Calculated properties

DFT-r2SCAN run on a-InGaZnO4 (low density, 4.75 g/cc), O atom (bonded to 1 In, 1 Ga and 1 Zn; 2.46 Å from the defect) at interstitial H (charge +1; as a hydroxyl; nearest metals Zn at 2.4 Å, Zn at 2.4 Å, Ga at 2.7 Å, In at 2.9 Å and Zn at 3.4 Å) (remark: such values missed their lab check; a learned potential made the glass) finished: quadrupole coupling C_Q of ¹⁷O = 5.19 MHz, field-gradient asymmetry η = 0.31